hexagonal ordered ScTe0.5S0.5 (#194) / MACE-MPA-0 (machine-learned potential) / volume 21.2 Å³/atom
tetragonal Ba3Sc2Cu2O5Te2 (#139) / HISS / volume 18.6 Å³/atom